CdPSb (C2)
functional: r2SCAN+rVV10
remark: without LO-TO splitting
highest Γ-point phonon frequency: 421 cm⁻¹

Ca3Cl2O4Si (P21/c)
functional: r²SCAN
remark: without LO-TO splitting
highest Γ-point phonon frequency: 985 cm⁻¹

WO3 (R-3c)
functional: r²SCAN
remark: has imaginary modes; without LO-TO splitting
highest Γ-point phonon frequency: 1063 cm⁻¹

SrCu2SnSe4 (I222)
functional: r2SCAN+rVV10
remark: has imaginary modes; without LO-TO splitting
highest Γ-point phonon frequency: 271 cm⁻¹

CaFe2O4-type O4Sc2Sr
functional: r²SCAN
remark: without LO-TO splitting
highest Γ-point phonon frequency: 645 cm⁻¹

MnCrVO4 (Imma)
functional: r2SCAN+U
remark: has imaginary modes; without LO-TO splitting
highest Γ-point phonon frequency: 669 cm⁻¹

Cs2Fe2P3O8F7 (Aea2)
functional: r2SCAN+U
remark: has imaginary modes; without LO-TO splitting
highest Γ-point phonon frequency: 1301 cm⁻¹

BaLa2MnN4 (Cmcm)
functional: r²SCAN
remark: has imaginary modes; without LO-TO splitting
highest Γ-point phonon frequency: 693 cm⁻¹

CdMgSe2 (Pc)
functional: r2SCAN+rVV10
remark: without LO-TO splitting
highest Γ-point phonon frequency: 318 cm⁻¹

CuO12Ru3 (R3c)
functional: r²SCAN
remark: without LO-TO splitting
highest Γ-point phonon frequency: 971 cm⁻¹

CrFe3O8Zn2 (R-3m)
functional: r2SCAN+U
remark: without LO-TO splitting
highest Γ-point phonon frequency: 670 cm⁻¹

Ba3OSb2 (Pbam)
functional: r2SCAN+rVV10
remark: without LO-TO splitting
highest Γ-point phonon frequency: 311 cm⁻¹

Mn2TiSe4 (Cm)
functional: r²SCAN
remark: without LO-TO splitting
highest Γ-point phonon frequency: 277 cm⁻¹

O7SbSm3 (Cmcm)
functional: r²SCAN
remark: without LO-TO splitting
highest Γ-point phonon frequency: 757 cm⁻¹

CuScTe2 (C2/m)
functional: r2SCAN+rVV10
remark: without LO-TO splitting
highest Γ-point phonon frequency: 237 cm⁻¹

BaLaNiNbO6 (P1)
functional: r2SCAN+U
remark: without LO-TO splitting
highest Γ-point phonon frequency: 759 cm⁻¹

AlO6ScTe (P-31c)
functional: r²SCAN
remark: without LO-TO splitting
highest Γ-point phonon frequency: 793 cm⁻¹

As4Si2Sn (P-42m)
functional: r²SCAN
remark: without LO-TO splitting
highest Γ-point phonon frequency: 415 cm⁻¹

BiCr2GaS6 (P21/m)
functional: r²SCAN
remark: without LO-TO splitting
highest Γ-point phonon frequency: 408 cm⁻¹

Al4As4CdS (R3m)
functional: r²SCAN
remark: without LO-TO splitting
highest Γ-point phonon frequency: 456 cm⁻¹

Ag2BaF8Sn (P2/m)
functional: r²SCAN
remark: without LO-TO splitting
highest Γ-point phonon frequency: 553 cm⁻¹

CrGa2InS6 (C2/c)
functional: r²SCAN
remark: without LO-TO splitting
highest Γ-point phonon frequency: 398 cm⁻¹

Al2Ba3P4 (Pnma)
functional: r2SCAN+rVV10
remark: without LO-TO splitting
highest Γ-point phonon frequency: 438 cm⁻¹

TiVO4 (Pmn21)
functional: r2SCAN+U
remark: without LO-TO splitting
highest Γ-point phonon frequency: 727 cm⁻¹